Formula	System	Method	Remark	Infrared band strength per cell for out-of-plane polarisation [km/mol]
α-cristobalite SiO$_{2}$(101) slab bearing 4.9 single silanols (≡Si-OH) per square nanometer of surface	band of the bend of OH bonded to Si and Sn (one mode per cell) at the reacting site before the step Sn-O-H* + HfCl4 → Sn-O-HfCl3* + HCl (earlier: SnCl4 binds at O-H and loses Cl as HCl, then H2O replaces the grafted group's Cl with OH, releasing HCl (three times)), cell area 1.6 nm²	rev-vdW-DF2	not checked against measurements	19